{"formula": "Sr2NiGe2", "sg": "C2/m, monoclinic", "case": "neutral Vac_Sr (8-fold site), 30-atom cell, from the pure elements", "xc": "PBEsol", "defect formation enthalpy ΔHf [eV]": 2.40}
{"formula": "Ta2Rh3", "sg": "Fdd2", "case": "neutral O interstitial, 30-atom cell, Rh-rich", "xc": "HSE06", "remark": "doubtful: it includes the strain energy of another functional's geometry", "defect formation enthalpy ΔHf [eV]": -1.48}
{"formula": "CdIn2SeTe3", "sg": "P1, triclinic", "case": "neutral Te_Cd, 35-atom cell, from the pure elements", "xc": "BEEF-vdW", "remark": "doubtful: it includes the strain energy of another functional's geometry", "defect formation enthalpy ΔHf [eV]": 2.16}
{"formula": "SrMg3Cu", "sg": "P21/m, monoclinic", "case": "neutral Vac_Cu, 60-atom cell, from the pure elements", "xc": "PBEsol", "defect formation enthalpy ΔHf [eV]": 0.45}